According to r2SCAN, tetragonal CaZnSbF (space group P4/nmm, no. 129) has an isochoric specific heat at 298 K of 0.383 J/(g K). According to r2SCAN, hexagonal RbSnIO6 (space group P6322, no. 182) has a strongest infrared line of 540 cm-1, a strongest infrared line's intensity of 2431 km/mol, a total infrared intensity of 4345 km/mol and a highest polar longitudinal frequency of 709 cm-1. According to r2SCAN, Gd2IrO6 (space group P212121) has a volume of 13.4 Å³ per atom. At the r2SCAN level, TlSn2(PO4)3 (space group R-3c) shows an energy above hull of 6 meV/atom, a cohesive energy of 5.09 eV/atom, a density of 4.80 g/cm³ and a formation energy with spin-orbit coupling of -2.136 eV/atom. According to HSE06 + spin-orbit coupling, Pt2NiGe (space group Fmmm) has a undoped Seebeck coefficient (c, 300 K) of 27 μV/K, a undoped Seebeck coefficient (c, 600 K) of 47 μV/K and a undoped Seebeck coefficient (c, 900 K) of 49 μV/K. At the HSE06 + spin-orbit coupling level, Zr3Ni2Pd2Sb4 (space group Pm) shows a undoped Seebeck coefficient (300 K) of -17 μV/K, a undoped Seebeck coefficient (600 K) of -20 μV/K and a undoped Seebeck coefficient (900 K) of -23 μV/K. According to r²SCAN + spin-orbit coupling, tetragonal LaYCu2O2Se2 (space group P4mm, no. 99) has a undoped conductivity over relaxation time (900 K) of 0.00018 ×10¹⁸ per Ω m s. According to r²SCAN+U, orthorhombic vanadium monoxide (space group Pmmn, no. 59) has a thermal pressure at 300 K (a) of 4.5 MPa/K, a thermal pressure at 300 K (b) of 4.2 MPa/K and a thermal pressure at 300 K (c) of 4.5 MPa/K.